Computed values

Compound  Symmetry  System  Functional  Average U value from linear response theory [eV]  Linear-response inter-site V averaged over the ligands [eV]  d-state share of the valence band edge calculated with PBEsol+U+V [%]
α-iron sesquioxide  R-3c, No. 167  element: Fe  PBEsol+U+V  6.19  1.07  16